Calculated properties

* orthorhombic Ca₄Pt [Cmce]: r2SCAN+rVV10 layer exfoliation energy 61.7 meV Å⁻², layer exfoliation energy (ΔE_exf) 323 meV atom⁻¹, monolayer density of states at the Fermi level 0.74 per eV per atom, monolayer work function 2.82 eV, layer thickness d (between outermost atomic centres) 4.45 angstrom
* trigonal Bi₂Sn₅S₈ [P-3m1]: r2SCAN+rVV10 layer exfoliation energy 18.0 meV Å⁻², layer exfoliation energy (ΔE_exf) 17 meV atom⁻¹, ionisation energy of the monolayer 5.29 eV
* orthorhombic ScAlSe₃ [Ama2]: r2SCAN+rVV10 layer exfoliation energy 10.3 meV Å⁻², layer exfoliation energy (ΔE_exf) 25 meV atom⁻¹, interlayer binding energy for an energetically more favourable stacking 15.5 meV Å⁻², ionisation energy of the monolayer 6.38 eV, electron affinity of the monolayer 4.52 eV
* monoclinic NiVTe₄ [C2/m]: r2SCAN+rVV10 layer exfoliation energy 26.7 meV Å⁻², layer exfoliation energy (ΔE_exf) 112 meV atom⁻¹, E_exf (unrelaxed layer) 32.6 meV Å⁻², interlayer binding energy for an energetically more favourable stacking 28.6 meV Å⁻², monolayer density of states at the Fermi level 0.53 per eV per atom
* AsSe2 [C2]: r2SCAN+rVV10 layer exfoliation energy 17.9 meV Å⁻², layer exfoliation energy (ΔE_exf) 96 meV atom⁻¹, ionisation energy of the monolayer 5.47 eV, electron affinity of the monolayer 3.47 eV
* monoclinic Y₆C₂N [C2/m]: r2SCAN+rVV10 layer exfoliation energy 120.7 meV Å⁻², layer exfoliation energy (ΔE_exf) 442 meV atom⁻¹, monolayer density of states at the Fermi level 0.49 per eV per atom, monolayer work function 3.82 eV, net magnetisation M of the isolated layer 2.43 μB per formula unit
* trigonal MgSe₂O₆F₂ [P-3]: r2SCAN+rVV10 layer exfoliation energy 12.5 meV Å⁻², layer exfoliation energy (ΔE_exf) 26 meV atom⁻¹, ionisation energy of the monolayer 9.07 eV, electron affinity of the monolayer 4.26 eV
* hexagonal Ge₃Sb₂O₉ [P6₃/m]: r2SCAN+rVV10 layer exfoliation energy 44.5 meV Å⁻², layer exfoliation energy (ΔE_exf) 137 meV atom⁻¹, E_exf (unrelaxed layer) 56.3 meV Å⁻²
* rhombohedral Ta₂CTe₂ [R-3m]: r2SCAN+rVV10 layer exfoliation energy 22.5 meV Å⁻², layer exfoliation energy (ΔE_exf) 46 meV atom⁻¹, interlayer binding energy for an energetically more favourable stacking 26.5 meV Å⁻², monolayer density of states at the Fermi level 0.21 per eV per atom, VB–CB overlap (monolayer) 0.46 eV
* monoclinic lead(II) titanate (PbTiO₃) [C2/m]: r2SCAN+rVV10 layer exfoliation energy 39.9 meV Å⁻², layer exfoliation energy (ΔE_exf) 106 meV atom⁻¹, E_exf (unrelaxed layer) 50.7 meV Å⁻²
* triclinic Zn₂GaF₈ [P-1]: r2SCAN+rVV10 (remark: The free layer's work function lies outside the usual range, so it may be wrong) layer exfoliation energy 16.7 meV Å⁻², layer exfoliation energy (ΔE_exf) 45 meV atom⁻¹, monolayer density of states at the Fermi level 0.38 per eV per atom, monolayer work function 9.95 eV
* hexagonal lanthanum(II) bromide (LaBr₂) [P6₃/mmc]: r2SCAN+rVV10 layer exfoliation energy 12.6 meV Å⁻², layer exfoliation energy (ΔE_exf) 61 meV atom⁻¹, ionisation energy of the monolayer 4.44 eV, electron affinity of the monolayer 3.54 eV